DFT results

- AlN, Al-site Os, charge -2, spin 3/2, about C3v symmetry, nucleus: N with 3 Al at 1.83 Å and 1 Os at 2.21 Å, 2.21 Å from the atom with the most spin, mean of 3 alike: PBEsol on HSE06 geometries isotropic part of the nitrogen-14 hyperfine tensor 4.54 MHz, ¹⁴N anisotropic hyperfine constant b (A∥ = a + 2b) 0.80 MHz, C_Q(¹⁴N) 1.26 MHz, Voronoi atomic spin population ρ 0.134 electrons
- cubic BN, N antisite on the B site, charge +1, spin 1/2, about C3v symmetry, nucleus: N with 4 B at 1.55 to 1.57 Å, 2.4 Å from the atom with the most spin, mean of 3 alike: r2SCAN on HSE06 geometries (remark: in a test radical the isotropic part was over 25% off the all-electron value) isotropic part of the nitrogen-14 hyperfine tensor 6.54 MHz, ¹⁴N anisotropic hyperfine constant b (A∥ = a + 2b) 1.47 MHz
- GaN, Ga-site Os, charge +3, spin 1, about C3v symmetry, nucleus: N with 1 Os at 1.88 Å and 3 Ga at 2.08 Å, 1.88 Å from the atom with the most spin: HSE isotropic part of the nitrogen-14 hyperfine tensor 1.14 MHz, ¹⁴N anisotropic hyperfine constant b (A∥ = a + 2b) -2.68 MHz, C_Q(¹⁴N) 1.31 MHz, EFG asymmetry parameter η 0.00, Voronoi atomic spin population ρ 0.167 electrons, PAW-sphere s spin population of the atom 0.003 electrons